According to DFT-r2SCAN, an O atom (bonded to 3 In and 1 Zn; 2.91 Å from the defect) at an O vacancy holding two H (charge +2; as one H on metal and a hydroxyl; the missing O was bonded to 2 In and 1 Zn; nearest metals In at 2.1 Å, In at 2.1 Å, Zn at 2.6 Å, Zn at 3.6 Å and Zn at 3.6 Å) in low-density non-crystalline InGaZnO4 (mass density 5.53 g/cm³) (remark: not checked against measurements; a learned potential made the glass; without the cell's charged background, about 0.2 eV higher per unit of positive charge; with the core hole its sign may differ) has an O 1s binding energy shift without final-state effects, relative to the O average in the defect-free film of -0.01 eV and an initial-state O 1s core-level binding energy shift relative to the same atom in the defect-free structure of 0.19 eV.